DFT results

α-cristobalite SiO₂(101) with a single-silanol density of 4.9 nm⁻², loss peak (mostly the O-H stretch of OH bonded to Si) in the infrared difference spectrum (after less before, reacting groups only, field normal to the surface, 20 cm-1 line width) of the step O-SiMe3* + ZnEt2 → O-ZnEt* + SiMe3Et (earlier: SiMe3(NMe2) binds at O-H and loses NMe2 as HNMe2), in-plane cell area of 1.6 nm²
functional: r2SCAN+rVV10
remark: such values missed their lab check in r2SCAN+rVV10; the product may have lower forms
ν̃_harm: 3783 cm⁻¹